1. diamond-cubic Ge (Fd-3m), Al on Ge's site next to C on Ge's site, at the measured lattice, charge -1, C3v symmetry, local vibrational mode: the 2nd highest of 4, 2-fold degenerate: DFT (PBEsol) harmonic vibrational frequency (64-site supercell, single k-point) 522 cm-1
2. amorphous oxide with a metal composition of In:Ga:Zn = 3:1:1, In atom (with a share of the trapped electrons; neighbours O at 2.07, 2.24, 2.25 and 2.36 Å; nearest metal Zn at 2.56 Å; 3.49 Å from the defect) at interstitial H (charge -1; as a hydroxyl; nearest metals Zn at 2.6 Å, In at 2.9 Å, In at 2.9 Å, Ga at 3.0 Å and In at 3.1 Å): HSE06 ΔSCF on r2SCAN geometries (remark: not checked against measurements; a learned potential made the glass; it may ionize in a larger cell; metals trap two of the electrons, and in HSE06 such forms are almost never as stable as charge +1; without the cell's charged background, about 0.2 eV higher per unit of positive charge) In 3d core-level binding energy shift relative to the In average in the defect-free film -0.71 eV
3. bixbyite In₂O₃ exposing an adsorbate-free (111) plane, F atom (bonded to In of the surface) of reacted ClF3 (split into ClF2 (on In and O) and F (on In)), θ = 0.56 nm⁻²: PBEsol ΔSCF on r2SCAN+rVV10 geometries (remark: not checked against measurements; other products may be lower) F 1s BE shift from the 3-atom average of F bonded to Cl in gas-phase ClF₃ -4.19 eV
4. o-ZrO₂ (Pca2_1) anion-codoped with N (3.12% of the anion sites) and Cl (3.12% of the anion sites), stress: 0, cell: Zr₃₂O₆₀N₂Cl₂, polarization reversal path: lowest found without constraints, formula units switched: 32: DFT (r2SCAN) (remark: not checked against measurements) activation barrier for ferroelectric switching 48.2 meV per formula unit